* HfVGa (P4/nmm, tetragonal): r2SCAN-L (remark: doubtful: it includes the strain energy of another functional's geometry) energy of formation -0.37 eV per atom